First-principles data

neutral complex [Hf(H$_2$P$_2$O$_7$)(OH)$_2$(H$_2$O)$_4$] in water, capped trigonal prismatic, singlet, ligand bound by 1 phosphoryl O, protonated at phosphoryl O ×2; ligand, in any protonation state: pyrophosphate | ωB97M-V/SMD//B3LYP-D4 with no outer waters | ε$_{HOMO}$: -10.727 eV | orbital energy of the possibly diffuse LUMO: 0.579 eV | implicit-solvent free energy of solvation: -238.4 kJ/mol | μ: 11.20 D
[CeF₂(OH)(H₂O)₅]⁺ dissolved in water, snub disphenoid, spin singlet | ωB97M-V/SMD//B3LYP-D4 with no outer waters | ε$_{HOMO}$: -11.265 eV | orbital energy of the possibly diffuse LUMO: -1.334 eV | implicit-solvent free energy of solvation: -450.6 kJ/mol | electric dipole moment with respect to the center of mass: 17.06 D
[Ni(H$_2$O$_2$)(O$_2$)(H$_2$O)$_4$]⁺ in aqueous solution, octahedral, quartet, ligand bound by 1 O and 1 OH, protonated at O and coordinated O; ligand, in any protonation state: peroxide | ωB97M-V/SMD//B3LYP-D4 with no outer waters (remark: a ligand is largely a radical, so the oxidation state is only formal) | ε$_{HOMO}$: -9.028 eV | orbital energy of the possibly diffuse LUMO: -0.046 eV | implicit-solvent free energy of solvation: -388.4 kJ/mol | electric dipole moment with respect to the center of mass: 15.34 D
neutral complex [WO$_2$(C$_2$H$_3$O$_2$)(OH)(H$_2$O)$_2$] in water, distorted octahedral, singlet, ligand bound by 1 carboxyl O; ligand, in any protonation state: acetate | ωB97M-V/SMD//B3LYP-D4 with no outer waters | ε$_{HOMO}$: -10.842 eV | orbital energy of the possibly diffuse LUMO: 0.579 eV | implicit-solvent free energy of solvation: -155.4 kJ/mol | μ: 11.78 D
neutral complex [V(C$_6$H$_5$O$_7$)(H$_2$O)$_3$] in water, octahedral, triplet, ligand bound by 1 alcohol O and 2 carboxyl O, protonated at carboxyl O; ligand, in any protonation state: citrate | ωB97M-V/SMD//B3LYP-D4 with no outer waters | ε$_{HOMO}$: -9.416 eV | orbital energy of the possibly diffuse LUMO: 0.057 eV | implicit-solvent free energy of solvation: -299.3 kJ/mol | μ: 25.15 D
neutral complex [Cu(C$_2$H$_4$NO$_2$)(H$_2$O)] in water, distorted T-shaped, singlet, ligand bound by 1 O on N and 1 carbonyl O, protonated at amide N; ligand, in any protonation state: acetohydroxamate | ωB97M-V/SMD//B3LYP-D4 with no outer waters | ε$_{HOMO}$: -8.230 eV | orbital energy of the possibly diffuse LUMO: 0.620 eV | implicit-solvent free energy of solvation: -92.0 kJ/mol | μ: 3.51 D
aqueous [WO2(C7H4O3)(OH)(H2O)]⁻, distorted octahedral, singlet, ligand bound by 1 carboxyl O and 1 phenolic O; ligand, in any protonation state: salicylate | ωB97M-V/SMD//B3LYP-D4 with no outer waters | ε$_{HOMO}$: -8.431 eV | orbital energy of the possibly diffuse LUMO: 0.527 eV | implicit-solvent free energy of solvation: -288.2 kJ/mol | electric dipole moment with respect to the center of mass: 13.49 D
[Cd(C$_2$H$_8$N$_2$)(OH)(H$_2$O)$_2$]⁺ in aqueous solution, distorted trigonal bipyramidal, singlet, ligand bound by 2 amine N; ligand, in any protonation state: ethylenediamine | ωB97M-V/SMD//B3LYP-D4 with no outer waters | ε$_{HOMO}$: -9.868 eV | orbital energy of the possibly diffuse LUMO: 0.575 eV | implicit-solvent free energy of solvation: -333.5 kJ/mol | electric dipole moment with respect to the center of mass: 9.61 D
aqueous [Pt(C6H5N3)(OH)4(H2O)], octahedral, singlet, ligand bound by 1 ring N, protonated at ring N; ligand, in any protonation state: benzotriazole | ωB97M-V/SMD//B3LYP-D4 with no outer waters | ε$_{HOMO}$: -9.251 eV | orbital energy of the possibly diffuse LUMO: 0.171 eV | implicit-solvent free energy of solvation: -159.6 kJ/mol | μ: 10.07 D
aqueous-phase [TiO(C$_2$H$_5$NO$_2$)$_2$(H$_2$O)$_3$]2+, distorted octahedral, singlet, ligand bound by 2 carboxyl O, protonated at amine N ×2; ligand, in any protonation state: glycinate | ωB97M-V/SMD//B3LYP-D4 with no outer waters | ε$_{HOMO}$: -10.832 eV | orbital energy of the possibly diffuse LUMO: 0.126 eV | implicit-solvent free energy of solvation: -931.5 kJ/mol | electric dipole moment with respect to the center of mass: 23.94 D